First-principles data

According to r2SCAN, Ca2CrWO8 (I-4m2) has a mean atomic volume of 14 Å³ per atom.
At the PBEsol level, a (010)-oriented surface of PbBi (P2₁/m) (13.4 Å film) shows a mean nearest-neighbour (NN) spacing of 3.188 angstrom, a slab thickness d between the centres of the outermost atoms of 11.29 angstrom and a minimum interatomic distance of 3.083 angstrom.
At the PBE level, a thin (11-20)-oriented layer of TiN (titanium mononitride) (about 7 Å thick) shows a total magnetic moment per atom of 0.1 μ_B/atom.
According to optB88-vdW, a (001)-oriented surface of NaReO₄ (sodium perrhenate) (I4₁/a) (8.7 Å film) has a conduction band minimum below the vacuum level of 4.8 eV.
According to optB88-vdW, Y6Sc4InGaN12 (C2/m) has an electron effective mass of 0.26 mₑ.
At the LDA level, La6PbSn (P4/mmm) shows a mean density of states in a window of roughly ±0.4 eV centred on E_F of 1.278 states/eV per atom.
According to vdW-DF-C09, a (100)-oriented surface of SrAg₂Si₂ (I4/mmm) (6.6 Å film) (remark: doubtful: it includes the strain energy of another functional's geometry) has a surface energy σ of 1.3 J m-2.
At the PBEsol level, the (11-20) surface of Lu (P63/mmc) (6.9 Å film) shows a surface energy σ of 1.2 J m-2.
At the PBE level, LaCuOS (lanthanum copper oxysulfide) (P4/nmm) shows an E_form of -2.0 eV per atom.
According to PBEsol, RuV₂WO₁₀ (Pmn2₁) (remark: doubtful: it includes the strain energy of another functional's geometry) has an E_form of -1.9 eV per atom.
According to LDA, the (0001) surface of 4H-Ge (P63/mmc) (6.7 Å film, hydrogen-capped) has a surface energy referenced to the bulk and molecular H₂ of 0.142 J m-2.
According to LDA, ordered Ge₀.₁₂₅Si₀.₈₇₅ (R3) has a mean density of states in a window of roughly ±0.4 eV centred on E_F of 0.128 states/eV per atom.
According to PBE+D3(BJ), a (100)-oriented surface of Ga₂AlAs₂Sb (I-4m2) (4.2 Å film) has a VBM depth below vacuum of 5.0 eV.
According to r2SCAN, Nb3In (Pm-3n) has a mean density of states in a window of roughly ±0.4 eV centred on E_F of 1.265 states/eV per atom and a maximum zone-centre phonon frequency ω_max of the modelled cell of 199.8 cm⁻¹.
According to PBE, GaAlAsSb (Pm) has an E_form of -0.2 eV per atom.
At the r2SCAN level, neutral v_As in InGaNAs (P3m1) (36-atom cell) shows an avg. 1NN radial relaxation around the defect (+ outward, − inward) of -0.137 angstrom and a max. displacement of host atoms of 0.322 angstrom.
According to Stillinger-Weber (force field), Cd₄HgTe₃Se₂ (Imm2) has a mean atomic volume of 31 Å³ per atom.
According to PBEsol, the (100) surface of ZrNiSi2 (Pmn21) (5.8 Å film) has a mean nearest-neighbour (NN) spacing of 2.427 angstrom, a slab thickness d between the centres of the outermost atoms of 4.120 angstrom and a minimum interatomic distance of 2.279 angstrom.
According to RPBE, the (11-20) surface of hexagonal antiperovskite Ba3NSb (P63/mmc) (15.2 Å film) (remark: doubtful: it includes the strain energy of another functional's geometry) has a surface energy σ of 0.5 J m-2.
At the LDA level, a (110) film of BeSnP2 (about 10 Å thick (on the ordered crystal's own axes), with As for the outermost P) shows a computed band gap E_g of 0.2 eV.
According to PBEsol, AuSn₂ (Pbca) has an a-axis length of 6.925 angstrom, a length of lattice vector b of 7.030 angstrom and a lattice parameter c of 11.83 angstrom. Experimentally, it has a = 6.86 Å (oP24, on the paper's own axes).
According to MACE-MPA-0 (machine-learned potential), neutral v_Cd (site 1 of 2) in MgCdZnO₃ (Cm) (36-atom cell, from the pure elements) has a formation energy E_f of 3.4 eV.
At the r2SCAN level, a sheet of WSSe (R3m) (2 layers) (remark: doubtful) shows a conduction band minimum below the vacuum level of 4.6 eV.
At the revPBE level, a (001)-oriented surface of CdSb (cadmium antimonide) (Pbca) (12.8 Å film) (remark: doubtful: it includes the strain energy of another functional's geometry) shows a surface energy σ of 0.2 J m-2.
At the LDA level, a (001)-oriented surface of GaAl₂ (C2/c) (11.5 Å film) (remark: doubtful: it includes the strain energy of another functional's geometry) shows a surface energy σ of 0.9 J m-2.
According to PBE, a (010)-oriented surface of ordered Sb₂Se₁.₅Te₁.₅ (C2/m) (8.3 Å film) has a mean nearest-neighbour (NN) spacing of 2.691 angstrom, a slab thickness d between the centres of the outermost atoms of 8.887 angstrom and a minimum interatomic distance of 2.577 angstrom.
At the r2SCAN level, a neutral Ta vacancy in HfTaC2 (R-3m) (32-atom cell, from the pure elements) shows a formation energy E_f of 5.6 eV.
According to PET-OMAD-S (machine-learned potential), Zn substituting for Ga (next to 3 As and 1 Sb) in Ga3AsSb2 (P3m1) (1 in 12) has a substitution energy E_sub of 0.3 eV.
According to MACE-MPA-0 (machine-learned potential), CsRbKCrF6 (F-43m) (remark: doubtful: the cell and its end members may not have kept one structure) has an alloy formation enthalpy from the Fm-3m parent compounds Cs₂KCrF₆ and Rb₂KCrF₆ of 1.990 meV per atom.
At the PBEsol level, neutral v_Ti in GeTiO₄ (F-43m) (24-atom cell) shows an avg. 1NN radial relaxation around the defect (+ outward, − inward) of -0.096 angstrom and a max. displacement of host atoms of 0.096 angstrom.
At the PBE level, the (110) surface of Li3In (Fm-3m) (9.4 Å film) shows a mean nearest-neighbour (NN) spacing of 2.828 angstrom, a slab thickness d between the centres of the outermost atoms of 7.399 angstrom and a minimum interatomic distance of 2.787 angstrom.
At the WC level, a thin (111)-oriented layer of Rb₂S (rubidium sulphide) (about 9 Å thick, with Cs for the outermost Rb) shows a VBM depth below vacuum of 2.1 eV.